Simulation summary

With DFT (r2SCAN), we obtain for WTaO$_{4}$ (Cm) a calculated E$_{gap}$ of 0.0 eV.